Within DFT-HSE06, Fe on Ga's site next to Li on Ga's site in beta-Ga2O3 [C2/m] (charge -2, spin 5/2, on the Ga site with 6 O at a mean 2.00 Å and the Ga site with 6 O at a mean 2.00 Å, about C1 symmetry, nucleus: Fe with 6 O at 1.86 to 2.24 Å, part of the defect and with the most spin) (remark: transition-metal guests' couplings missed their lab check; the orbital term is left out, and may be large) is found to have a ⁵⁷Fe hyperfine coupling constant A1 (principal values A1, A2, A3 in order of increasing magnitude) of -20.5 MHz, a ⁵⁷Fe hyperfine principal value of intermediate magnitude of -20.8 MHz, a principal ⁵⁷Fe hyperfine coupling constant of largest magnitude of -20.8 MHz and a core contribution to A_iso(⁵⁷Fe) of -29.6 MHz.